Simulation summary

* TaNbMo2C2 in P3m1, tantalum-site tungsten, 1 in 4: r²SCAN+D3(BJ) ΔE_sub 1.13 eV
* IrCuZnGa, (100) film, about 10 Å thick, with Li for the outermost Cu: HSE06 calculated band-gap energy 0.00 eV
* RbSnCl3 in P21/m, (100) surface, 22.0 Å film: PBEsol+D3 calculated band-gap energy 3.20 eV
* BaGa4O7 in P63/m: HSE06 calculated band-gap energy 4.90 eV
* V2RhPt3 in Pmm2: SG4 electronic DOS in a window of about ±0.2 eV centered on the Fermi energy 0.800 states/eV per atom
* Ba6Bi3O2 in I4/mmm, neutral oxygen interstitial, 33-atom cell, from the pure elements: r2SCAN E_form -2.15 eV
* CaNbO3 in R3c, (11-20) surface, 8.3 Å film: r²SCAN+D3(BJ)-ATM E_surf 1.50 J/m2
* MoRu2Si in P4/mmm: r²SCAN+SOC electronic DOS in a window of about ±0.4 eV centered on the Fermi energy 0.561 states/eV per atom